- copper chromium hafnium sulfide (CuCrHfS4) (space group Cm), at T = 300 K: r2SCAN lattice thermal conductivity (a) 2.7 W/(m K), lattice thermal conductivity (b) 5.8 W/(m K), lattice thermal conductivity (c) 4.2 W/(m K)